Calculated properties

InWO4F in C2/m | r²SCAN | calculated E_gap 5.03 eV
intermetallic Nb5Mo4Cu in P4/mmm | r²SCAN | principal component of the electric field gradient at the copper site -0.69 ×10²¹ V/m² | EFG asymmetry parameter η at the Cu site 0.00 | absolute value of the nuclear quadrupole coupling constant of copper 3.69 MHz | highest Cu NQR frequency 1.84 MHz
Ba2Sc2Si2O in I4/mmm | r2SCAN+rVV10 | oxygen 2p occupation number per atom 5.0 | mean energy of the filled oxygen 2p states measured from the Fermi level -5.51 eV
strontium uranium neptunium sulfide (Sr2UNpS6) in P2_1/c | r2SCAN+rVV10 shifted to the HSE06 gap | calculated onset energy in excess of the band gap Eg 0.09 eV | direct-transition absorption onset at α = 10 × 10⁴ cm⁻¹ 2.24 eV | direct absorption coefficient at 589 nm 0.78 per μm | limiting efficiency of a 0.5-micrometre-thick solar cell based on the direct absorption spectrum 19.7 %
intermetallic V3Zn in Cmmm | r²SCAN | ε2 at 3 eV excluding the intraband (Drude) term 21 | ε2 at 5 eV excluding the intraband (Drude) term 7.8
mercury indium fluoride (HgIn2F2) in I4/mmm | r²SCAN | mercury 5d density of states at the Fermi energy per eV per mercury atom 0.001 | indium 5s density of states at the Fermi energy per eV per indium atom 0.043 | indium 5p density of states at the Fermi energy per eV per indium atom 0.084 | fluorine 2p density of states at the Fermi energy per eV per fluorine atom 0.011
gold indium antimonide (Au4InSb) in P2/c | r²SCAN | principal component of the electric field gradient at the indium site -10.4 ×10²¹ V/m² | EFG asymmetry parameter η at the In site 0.79 | absolute value of the nuclear quadrupole coupling constant of indium 194 MHz | highest In NQR frequency 30.6 MHz | principal component of the electric field gradient at the antimony site 7.24 ×10²¹ V/m² | EFG asymmetry parameter η at the Sb site 0.61
potassium neptunium hafnium sulfide (K2NpHfS4) in P2/m | r²SCAN | N(EF) with SOC 0.38 per eV per atom
rubidium strontium mercury chloride (RbSrHgCl5) in C2/c | r2SCAN+rVV10 | ⟨q_Bader⟩(Rb) 0.88 e | ⟨q_Bader⟩(Sr) 1.63 e | ⟨q_Bader⟩(Hg) 0.90 e | ⟨q_Bader⟩(Cl) -0.68 e
Zr4NiGa3 in Pmm2 | r²SCAN | elastic constant C11 161 GPa | elastic constant C12 125 GPa | elastic constant C13 75.7 GPa | elastic constant C22 188 GPa | elastic constant C23 78.6 GPa | elastic constant C33 246 GPa
intermetallic CaAu6Zn6 in P6/mmm | r²SCAN | average QTAIM atomic volume of Ca 12.5 Å^3 | average QTAIM atomic volume of Au 22.0 Å^3 | average QTAIM atomic volume of Zn 12.2 Å^3
intermetallic LaMgIn2 in Fm-3m | r²SCAN | CIELAB lightness L* 82 | redness (a*) 4 | CIELAB b* 2 | C* 4